DFT results

According to B3LYP, ordered Ag2Te0.5Se0.5 (space group No. 4) (remark: doubtful: it includes the strain energy of another functional's geometry) has an energy of mixing from Ag2Te and Ag2Se in the P212121 structure of 3.105 meV/atom.